Computed values

Q: What does r2SCAN+rVV10 give for Cu3Te4 in C2/m?
A: The copper 3d occupation number per atom is 9.7, the occupied Cu 3d band centre relative to EF is -3.14 eV, the tellurium 5s occupation number per atom is 1.9, the occupied Te 5s band centre relative to EF is -11.68 eV, the tellurium 5p occupation number per atom is 4.3 and the occupied Te 5p band centre relative to EF is -3.37 eV.

Q: What does r2SCAN+U+rVV10 give for CuCoBrCl3 in P1?
A: The chlorine 3p occupation number per atom is 5.5 and the occupied Cl 3p band centre relative to the VBM is -2.39 eV.

Task: estimate the DFT-r2SCAN result for VWAl in Cmcm.
Answer: vanadium 3d occupation number per atom 3.9, occupied V 3d band centre relative to EF -1.91 eV, tungsten 5d occupation number per atom 5.1, occupied W 5d band centre relative to EF -2.46 eV, aluminum 3p occupation number per atom 2.3 and occupied Al 3p band centre relative to EF -4.02 eV

Task: estimate the r2SCAN+rVV10 result for C14H14ClNO4 in P-1, no. 2.
Answer: carbon 2p occupation number per atom 2.6, occupied C 2p band centre relative to the VBM -5.87 eV, hydrogen 1s occupation number per atom 0.7, occupied H 1s band centre relative to the VBM -5.89 eV, oxygen 2p occupation number per atom 4.3 and occupied O 2p band centre relative to the VBM -4.88 eV